Calculated properties

the study of doping limits (r2SCAN, against HSE06's band edges) predicts that Ba3Si4P6 (P21/m) has an n-type doping limit below the conduction band minimum of -0.32 eV and a lowest Fermi level attainable by p-type doping, referenced to the VBM of -0.15 eV.